Calculated properties

At the r2SCAN+rVV10 with the gap of HSE06, with independent particles level, Li3Zr3Rh3Sn2Si (Imm2) shows a largest principal refractive index at 1550 nm of 4.08.
According to r2SCAN+rVV10 with the gap of HSE06, with independent particles, MgCd2GeTe2Se2 (R3m) has a largest principal refractive index at 1550 nm of 3.41.
At the r2SCAN with the gap of HSE06, with independent particles level, GaAs shows a largest principal refractive index at 1550 nm of 3.27.
According to r2SCAN with the gap of HSE06, with independent particles, LiHfPtGa (F-43m) has a largest principal refractive index at 1550 nm of 3.92.
At the r2SCAN with the gap of HSE06, with independent particles level, AgAlSi2P4 (I-42m) shows a largest principal refractive index at 1550 nm of 3.28.
According to r2SCAN+rVV10 with the gap of HSE06, with independent particles, CdGeTeSe (P3m1) has a largest principal refractive index at 1550 nm of 3.62.
According to r2SCAN+rVV10 with the gap of HSE06, with independent particles, VReN4H4 (Pmma) has a largest principal refractive index at 1550 nm of 3.33.
According to r2SCAN+rVV10 with the gap of HSE06, with independent particles, VTcN4H4 (Pbcm) has a largest principal refractive index at 1550 nm of 3.44.
At the r2SCAN with the gap of HSE06, with independent particles level, BeB2 (F-43m) shows a largest principal refractive index at 1550 nm of 3.60.
At the r2SCAN+rVV10 with the gap of HSE06, with independent particles level, BeMoN2 (P63mc) shows a largest principal refractive index at 1550 nm of 3.58.
At the r2SCAN+rVV10 with the gap of HSE06, with independent particles level, In4Te7Se3 (Pm) shows a largest principal refractive index at 1550 nm of 3.80.
According to r2SCAN with the gap of HSE06, with independent particles, AgAlGe2P4 (I-42m) has a largest principal refractive index at 1550 nm of 3.62.
According to r2SCAN+rVV10 with the gap of HSE06, with independent particles, Ga3WMo3Se11 (P321) has a largest principal refractive index at 1550 nm of 3.42.
At the r2SCAN+rVV10 with the gap of HSE06, with independent particles level, Ga3Mo4Se11 (P321) shows a largest principal refractive index at 1550 nm of 3.45.
According to r2SCAN with the gap of HSE06, with independent particles, AgHg2AlSe4 (I-42m) has a largest principal refractive index at 1550 nm of 2.88.
According to r2SCAN with the gap of HSE06, with independent particles, Ag3CuZn4Ge2Si2Te12 (P1) has a largest principal refractive index at 1550 nm of 3.11.
According to r2SCAN+rVV10 with the gap of HSE06, with independent particles, Zn4Sb2Te3 (P-4m2) has a largest principal refractive index at 1550 nm of 3.11.
At the r2SCAN+rVV10 with the gap of HSE06, with independent particles level, famatinite-type Ga0.75Al0.25As shows a largest principal refractive index at 1550 nm of 3.19.
According to r2SCAN with the gap of HSE06, with independent particles, CdI2-type SiS2 has a largest principal refractive index at 1550 nm of 2.71.